Calculated properties

CoPtNi2Si5 in P3m1, (11-20) surface, 7.5 Å film / r2SCAN / near-Fermi-level density of states (DOS, window half-width ≈ 0.2 eV): 0.423 states/eV per atom
A15 elemental iron(0 0 1) slab, 5.0 Å film / HSE06 (remark: doubtful: it includes the strain energy of another functional's geometry) / surface energy γ: 2.04 J m⁻²; vs measured: Fe (phase not stated): mean surface energy 1.95 J/m² (crystal-vapour)
LaZnIn in P63mc, hexagonal / r2SCAN / cell length a: 4.774 angstrom / c-axis length: 7.842 angstrom
15R-SiC in R3m, Nb substituting for Si (site 2 of 5), 1 in 20 / r2SCAN+D3(BJ)-ATM / substitutional energy: 3.48 eV
Sc2NO in C2/c, monoclinic / SevenNet-l3i5 (machine-learned potential) / heat of formation: -2.53 eV/atom
Cs2TaSBr5 in I4mm, tetragonal, substitutional Cl impurity at the Br site (Cl_{Br}) (site 2 of 2), 1 in 20 / HSE06 (remark: doubtful: it includes the strain energy of another functional's geometry) / substitutional energy: -0.39 eV
γ-Ba4Ta2O9 in P63/m, hexagonal, substitutional Zr impurity at the Ta site (Zr_{Ta}), 1 in 4 / PBEsol+SOC / total spin moment per cell: 0.999 μ_B / maximum spin magnetic moment on a single atom: 0.383 μ_B / largest magnitude of the atomic orbital moment μ_L: 0.003 μ_B
Cd2OSe in I-42d, (110) surface, 5.9 Å film / r2SCAN+D4 / calculated energy band gap: 1.44 eV
MgCd2Zn2O5 in Cm, monoclinic, substitutional Hg impurity at the Zn site (Hg_{Zn}) (site 2 of 2), 1 in 6 / r2SCAN / substitutional energy: 2.82 eV
V12CoPd3 in Fm-3, cubic / MACE-MPA-0 (machine-learned potential) / heat of formation: -0.14 eV/atom
YRh2Ga2, (100) film, about 8 Å thick (on the ordered crystal's own axes), with Ge for the outermost Ga / HSE06 / calculated energy band gap: 0.00 eV
CsGaCl3 in P-1, triclinic / PBEsol+D3(BJ) (remark: doubtful: it includes the strain energy of another functional's geometry) / heat of formation: -1.63 eV/atom
Nb2CuCS2 in P3m1, trigonal / PBEsol / V/N: 14.3 Å³/atom
D022 NbPd3 in I4/mmm, Ru substituting for Pd (site 2 of 2), 1 in 27 / r2SCAN / cell length a: 3.919 angstrom / c-axis length: 7.950 angstrom / average distance from the impurity site to the 12 nearest atoms: 2.765 angstrom / ΔV/V (per-atom volumes): -0.042 %
FeCo5Ni12(1 0 0) slab in Cmmm, orthorhombic, 10.4 Å film / r2SCAN+rVV10 (remark: doubtful: it includes the strain energy of another functional's geometry) / surface energy γ: 2.91 J m⁻²
Ba2SrIn in P4/mmm, tetragonal / HSE06 / heat of formation: -0.26 eV/atom
Ca2NI in P63/mmc, hexagonal, substitutional La impurity at the Ca site (La_{Ca}), 1 in 16 / HSE06 (remark: doubtful) / total spin moment per cell: 0.500 μ_B / maximum spin magnetic moment on a single atom: 0.050 μ_B
TiW2NbO8 in Cmm2, orthorhombic / r2SCAN+SOC / calculated energy band gap: 0.00 eV
Zr7P4 in P-1, triclinic, substitutional Se impurity at the P site (Se_{P}) (site 4 of 4), 1 in 16 / SOGGA (remark: doubtful: it includes the strain energy of another functional's geometry) / substitutional energy: 0.44 eV
TiAl3Co2Cu4 in Amm2, orthorhombic / TM (remark: doubtful: it includes the strain energy of another functional's geometry) / heat of formation: -0.36 eV/atom
CaCo4Sn6 in I-42m, tetragonal / r2SCAN+rVV10 / heat of formation: -0.16 eV/atom
InSnO2 in C2/m, monoclinic / MACE-MPA-0 (machine-learned potential) / bulk modulus K: 104 GPa
Ca2Cu4AlGe3 in C222, orthorhombic, substitutional Mn impurity at the Cu site (Mn_{Cu}) (site 3 of 3), 1 in 12 / HSEsol (remark: doubtful) / total spin moment per cell: 4.059 μ_B
HfTa5Mo4 in P4/mmm, tetragonal / r2SCAN+rVV10 / heat of formation: -0.13 eV/atom